B2 ScAl (Pm-3m) by rev-vdW-DF2 → Δ<sub>f</sub>H at T = 298 K within the harmonic approximation -0.472 eV/atom
monoclinic hafnium fluoride by RPBE//rev-vdW-DF2 (remark: not checked against measurements; has imaginary modes) → heat of formation at 298 K from solid hafnium and F<sub>2</sub> gas at 1 bar, with harmonic phonons -3.541 eV/atom
ZnO (zinc monoxide) by optB88-vdW//rev-vdW-DF2 (remark: not checked against measurements; has imaginary modes) → heat of formation at 298 K from solid zinc and O<sub>2</sub> gas at 1 bar, with harmonic phonons -1.614 eV/atom
Hf5Si3 (P63/mcm) by RPBE//rev-vdW-DF2 → Δ<sub>f</sub>H at T = 298 K within the harmonic approximation -0.720 eV/atom
TaO<sub>2</sub> (tantalum(IV) oxide) (I4<sub>1</sub>/a) by optB88-vdW//rev-vdW-DF2 (remark: not checked against measurements) → heat of formation at 298 K from solid tantalum and O<sub>2</sub> gas at 1 bar, with harmonic phonons -2.850 eV/atom
Magnéli phase V5O9 (P-1) by rev-vdW-DF2 (remark: not checked against measurements; open d shells are described poorly without a U) → heat of formation at 298 K from solid vanadium and O<sub>2</sub> gas at 1 bar, with harmonic phonons -2.501 eV/atom
beta-palladium dichloride (R-3) by optB88-vdW//rev-vdW-DF2 (remark: not checked against measurements; counts from a falsely ferromagnetic state of an element; has imaginary modes) → heat of formation at 298 K from solid palladium and Cl<sub>2</sub> gas at 1 bar, with harmonic phonons -0.653 eV/atom
Cu<sub>2</sub>P<sub>7</sub> (C2/m) by optB88-vdW//rev-vdW-DF2 (remark: not checked against measurements) → formation enthalpy at 298 K including harmonic vibrational contributions, with solid Cu and black phosphorus as reference states -0.115 eV/atom
Sc<sub>5</sub>Cl<sub>8</sub> (pentascandium octachloride) (C2/m) by r2SCAN+rVV10//rev-vdW-DF2 (remark: not checked against measurements; has imaginary modes; open d shells are described poorly without a U; counts from a magnetic state of an element, which rev-vdW-DF2 finds nonmagnetic) → heat of formation at 298 K from solid scandium and Cl<sub>2</sub> gas at 1 bar, with harmonic phonons -2.118 eV/atom
tetragonal titanium(II) hydride by rev-vdW-DF2 (remark: not checked against measurements) → heat of formation at 298 K from solid titanium and H<sub>2</sub> gas at 1 bar, with harmonic phonons -0.487 eV/atom
Fe3C-type Pd<sub>3</sub>Si by rev-vdW-DF2 (remark: counts from a falsely ferromagnetic state of an element) → Δ<sub>f</sub>H at T = 298 K within the harmonic approximation -0.586 eV/atom
MnP-type nickel monosilicide by RPBE//rev-vdW-DF2 → Δ<sub>f</sub>H at T = 298 K within the harmonic approximation -0.469 eV/atom
orthorhombic vanadium hemicarbide by rev-vdW-DF2 (remark: not checked against measurements) → Δ<sub>f</sub>H at T = 298 K within the harmonic approximation -0.535 eV/atom
vanadium(IV) oxide(R) by rev-vdW-DF2 (remark: not checked against measurements; has imaginary modes; open d shells are described poorly without a U) → heat of formation at 298 K from solid vanadium and O<sub>2</sub> gas at 1 bar, with harmonic phonons -2.510 eV/atom
ZrI<sub>4</sub> (zirconium(IV) iodide) (C2/c) by RPBE//rev-vdW-DF2 (remark: not checked against measurements; has imaginary modes) → heat of formation at 298 K from solid zirconium and I2 gas at 1 bar, with harmonic phonons -0.917 eV/atom
CsCl-type RuSi (Pm-3m) by r2SCAN+rVV10//rev-vdW-DF2 → Δ<sub>f</sub>H at T = 298 K within the harmonic approximation -0.665 eV/atom
Ta<sub>3</sub>I<sub>7</sub> (Cmce) by RPBE//rev-vdW-DF2 (remark: not checked against measurements) → heat of formation at 298 K from solid tantalum and I2 gas at 1 bar, with harmonic phonons -0.441 eV/atom
WC-type ruthenium monoboride by rev-vdW-DF2 (remark: not checked against measurements) → Δ<sub>f</sub>H at T = 298 K within the harmonic approximation -0.332 eV/atom
Rh2Si (Pnma) by rev-vdW-DF2 → Δ<sub>f</sub>H at T = 298 K within the harmonic approximation -0.692 eV/atom
CuBr<sub>2</sub> (copper dibromide) (C2/m) by RPBE//rev-vdW-DF2 (remark: not checked against measurements; has imaginary modes; open d shells are described poorly without a U) → heat of formation at 298 K from solid copper and Br<sub>2</sub> gas at 1 bar, with harmonic phonons -0.269 eV/atom
W2C (Pbcn) by rev-vdW-DF2 (remark: not checked against measurements) → Δ<sub>f</sub>H at T = 298 K within the harmonic approximation -0.082 eV/atom
Mo<sub>3</sub>Al<sub>8</sub> (C2/m) by rev-vdW-DF2 → Δ<sub>f</sub>H at T = 298 K within the harmonic approximation -0.314 eV/atom
Ti4O7 (P-1) by rev-vdW-DF2 (remark: not checked against measurements; open d shells are described poorly without a U) → heat of formation at 298 K from solid titanium and O<sub>2</sub> gas at 1 bar, with harmonic phonons -3.152 eV/atom
Ni3Al4 (Ia-3d) by rev-vdW-DF2 → Δ<sub>f</sub>H at T = 298 K within the harmonic approximation -0.632 eV/atom
TiP (titanium(III) phosphide) (P6<sub>3</sub>/mmc) by optB88-vdW//rev-vdW-DF2 (remark: not checked against measurements) → formation enthalpy at 298 K including harmonic vibrational contributions, with solid Ti and black phosphorus as reference states -1.240 eV/atom
VBr<sub>2</sub> (vanadium dibromide) (C2/m) by RPBE//rev-vdW-DF2 (remark: not checked against measurements; open d shells are described poorly without a U) → heat of formation at 298 K from solid vanadium and Br<sub>2</sub> gas at 1 bar, with harmonic phonons -0.851 eV/atom
ZrI<sub>3</sub> (zirconium(III) iodide) (P6<sub>3</sub>/mcm) by rev-vdW-DF2 (remark: not checked against measurements; has imaginary modes) → heat of formation at 298 K from solid zirconium and I2 gas at 1 bar, with harmonic phonons -1.252 eV/atom
D022 NbAl3 (I4/mmm) by RPBE//rev-vdW-DF2 → Δ<sub>f</sub>H at T = 298 K within the harmonic approximation -0.415 eV/atom
IrP<sub>2</sub> (iridium diphosphide) (P2<sub>1</sub>/c) by RPBE//rev-vdW-DF2 (remark: not checked against measurements) → formation enthalpy at 298 K including harmonic vibrational contributions, with solid Ir and black phosphorus as reference states -0.723 eV/atom
beta-ruthenium tetraphosphide by rev-vdW-DF2 (remark: not checked against measurements) → formation enthalpy at 298 K including harmonic vibrational contributions, with solid Ru and black phosphorus as reference states -0.464 eV/atom
fluorite-type platinum dialuminide (Fm-3m) by rev-vdW-DF2 → Δ<sub>f</sub>H at T = 298 K within the harmonic approximation -0.897 eV/atom
TaH<sub>2</sub> (tantalum dihydride) (Fm-3m) by RPBE//rev-vdW-DF2 (remark: not checked against measurements) → heat of formation at 298 K from solid tantalum and H<sub>2</sub> gas at 1 bar, with harmonic phonons 0.036 eV/atom